DFT results

r²SCAN+rVV10 gives (Mg, Sb) co-doped anatase TiO$_{2}$ (4 Mg_Ti + 8 Sb_Ti in 12 f.u.) (stress-free Cm phase, most stable arrangement tested, ideal anatase frame with a ≤ b) (remark: not checked against measurements; includes local shifts around the defects) an ionic polarization from formal charges of 2.4 μC/cm².